Computed values

strontium lutetium oxide Sr3Lu4O9 in R3, #146 / HSE / calculated Eg: 4.97 eV
Sc7PI12 in R-3 / the study of doping limits (r²SCAN+rVV10, against HSE06's band edges) / n-type doping limit (E_CBM − EF): 0.122 eV / EF − EV at the p-type doping limit: -0.49 eV
calcium iron fluoride CaFeF5 in P2_1/c, #14, neutral Fe vacancy (VFe), Fe-rich / r²SCAN+U / E_form: 12.28 eV
lithium gallium germanide LiGaGe in P6_3mc, #186, (0001) slab / r²SCAN / surface formation energy: 0.74 J m⁻²